## MgV4O10·4H2O (101) (P-1), OH termination above H, from the bulk band edges
HSE06 hybrid DFT results
ionization energy: 6.76 eV

## stannite CuZn2InS4 (I-42m), nitrogen-for-sulfur substitution
r2SCAN with HSE06 band edges results
remark: further charges may be stable
transition level above valence band (0/-1): 0.59 eV
transition level below conduction band (0/-1): 1.45 eV